Within r²SCAN, Al(Zn) Σ11 (113)/[11̄0] symmetric tilt grain boundary, fcc Al host with Zn at the boundary (most stable interstitial site, one solute atom per 0.93 nm²) (remark: this method missed its lab check) is found to have a ΔE_seg (bulk Al substitutional reference, negative = exothermic segregation) of 1.07 eV.